Simulation summary

Calculations on a C atom (in C8H10O2Ru; bonded to O and Ru; one of 2 alike) of the adsorbed product of the step Ru(dmbd)(CO)3 → Ru(dmbd)(CO)2* + CO (dmbd = 2,3-dimethylbutadiene) on hydroxyl-covered monoclinic HfO2(-111) with OH densities of 2.3 nm⁻² (terminal) and 2.3 nm⁻² (bridging) (coverage 0.76 per nm²) with PBEsol ΔSCF on r2SCAN+rVV10 geometries (remark: not checked against measurements; the product may have lower forms) yield a core-level C 1s binding-energy shift (relative to C bonded to O and Ru in gaseous Ru(dmbd)(CO)3) of -1.19 eV.
With PBE0-D3(BJ)/SMD//B3LYP-D4, we obtain for the aqueous cleavage of the Si-N bond of Si(OH)3-NH2 (a cluster model of silicon nitride) by OH⁻ (6 further explicit waters, etchant at 1 mol/L, associative path) (remark: this method missed its lab check; ωB97M-V's Si-N barriers are far below those from measured etch rates) an overall free-energy barrier ΔG‡ (25 °C, largest climb from the reactants or any earlier minimum) of 53.2 kJ/mol and a log10(k_Eyring/s⁻¹) per bond at 25 °C with 1 mol/L etchant of 3.5.